First-principles data

Task: estimate the r2SCAN on HSE06 geometries result for the titanium-vacancy pair (Ti_Zr–V_O) in monoclinic zirconia [P2_1/c, No. 14] (charge -1, spin 1/2, on the O site with 3 Zr at a mean 2.09 Å, about C1 symmetry, nucleus: Zr with 6 O at 2.04 to 2.29 Å, 3.36 Å from the atom with the most spin) (remark: hardly checked against measurements for such a metal; the isotropic part is numerically unsure by about 3 MHz; the isotropic part lacks core polarization; in a test radical the isotropic part was over 25% off the all-electron value).
Answer: ⁹¹Zr Fermi contact term A_iso 19.9 MHz